## a-InGaZnO₄ obtained at a quenching rate of 270 K ps⁻¹, O atom (bonded to 1 In and 2 Ga; 2.74 Å from the defect) at interstitial H (charge -1; as H on metal; nearest metals Ga at 1.6 Å, Ga at 2.3 Å, In at 2.5 Å, Ga at 3.0 Å and Ga at 3.2 Å)
HSE06 on r2SCAN geometries results
remark: such values missed their lab check; a learned potential made the glass; usually not the lowest form at this charge
C_Q(¹⁷O): 4.27 MHz